First-principles data

Task: estimate the r2SCAN meta-GGA result for V2Pd8Zn intermetallic (C2/m).
Answer: DOS at the Fermi level 0.70 per eV per atom

Q: What does r2SCAN meta-GGA give for Nb6Ru5Pt intermetallic (C2/m)?
A: The DOS at the Fermi level is 0.72 per eV per atom.

Q: What does r2SCAN meta-GGA give for La3Ir2B2N3 (I4/mmm)?
A: The DOS at the Fermi level is 0.26 per eV per atom.

Q: What does r2SCAN meta-GGA give for SrCa2Mg intermetallic (P4/mmm)?
A: The DOS at the Fermi level is 1.09 per eV per atom.

Q: What does r2SCAN meta-GGA give for Au2InBi (R-3m)?
A: The DOS at the Fermi level is 0.43 per eV per atom.

Task: estimate the r2SCAN meta-GGA result for Sr2HfPt4Ga3 intermetallic (P-4m2).
Answer: DOS at the Fermi level 0.65 per eV per atom

Task: estimate the r2SCAN meta-GGA result for Ca2PdCu intermetallic (Fm-3m).
Answer: DOS at the Fermi level 0.52 per eV per atom

Q: What does r2SCAN+U give for Mn3OF5 (P1)?
A: The DOS at the Fermi level is 0.19 per eV per atom.